DFT results

wurtzite AlN [P6_3mc], neutral N vacancy (V_N), 36-atom cell, N-rich / DFT (LDA) / energy of formation 6.7 eV
HfTiS4, neutral Ti vacancy (V_Ti) in a sheet, 36-atom cell, from the pure elements / DFT (PBE) / energy of formation 7.8 eV
TiHfCN [R3m], neutral O interstitial, 28-atom cell, from the pure elements / DFT (r2SCAN) (remark: doubtful) / energy of formation 0.4 eV
GeSi5 [Cmc2_1], neutral Si vacancy (V_Si) (site 2 of 5), 36-atom cell, Ge-rich / DFT (r2SCAN) / energy of formation 3.9 eV
Ti2CN [R-3m], neutral C vacancy (V_C), 28-atom cell, from the pure elements / PET-MAD-S 1.6 (machine-learned potential) / energy of formation 1.2 eV
WAl5 [P6_322], neutral W vacancy (V_W), 36-atom cell, Al-rich / PET-MAD-S 1.6 (machine-learned potential) / energy of formation 1.5 eV
ZnIn2Se4 [I-4], neutral In vacancy (V_In) (site 2 of 2), under -1% of biaxial strain in the (001) plane, 35-atom cell, from the pure elements / DFT (r2SCAN) (remark: doubtful: it includes the strain energy of another functional's geometry) / energy of formation 3.8 eV
TaNb5AsP5 [Cm], neutral As on the Nb site (As_Nb) (site 5 of 5), 36-atom cell, from the pure elements / optB88-vdW (remark: doubtful: it includes the strain energy of another functional's geometry) / energy of formation 4.5 eV
Ge5Si3 [P3m1], neutral Si vacancy (V_Si) (site 2 of 3), 32-atom cell, Si-rich / DFT (PBE) / energy of formation 2.1 eV
Nb2AlC MAX phase [P6_3/mmc], neutral Al vacancy (V_Al), 32-atom cell, from the pure elements / DFT (PBE) (remark: doubtful: it includes the strain energy of another functional's geometry) / energy of formation 3.1 eV
Ga3AsSb2 [P3m1], neutral O interstitial, under +3% of biaxial strain in the (0001) plane ({111} on the underlying cubic axes), 24-atom cell, from the pure elements / DFT (PBE) (remark: doubtful: it includes the strain energy of another functional's geometry) / energy of formation -0.9 eV
Y3Sc2GaN6 [P3m1], neutral Y vacancy (V_Y) (site 3 of 3), 36-atom cell, from the pure elements / DFT (PBE) (remark: doubtful: it includes the strain energy of another functional's geometry) / energy of formation 8.2 eV
W3VS8 [Pmm2], neutral S vacancy (site 4 of 4), 24-atom cell, from the pure elements / DFT (r2SCAN) (remark: doubtful: it includes the strain energy of another functional's geometry) / energy of formation 3.2 eV
rhombohedral CsGeI3, neutral Cs vacancy (V_Cs), 45-atom cell, from the pure elements / PET-OMat-S (machine-learned potential) / energy of formation 3.0 eV
HfGeO4 [I41/a], neutral O vacancy, 24-atom cell, from the pure elements / DFT (PBEsol) (remark: doubtful) / energy of formation 4.1 eV
Al5P4As [R3m], neutral Al vacancy (V_Al) (site 3 of 5), 30-atom cell, from the pure elements / DFT (PBE) (remark: doubtful: it includes the strain energy of another functional's geometry) / energy of formation 4.9 eV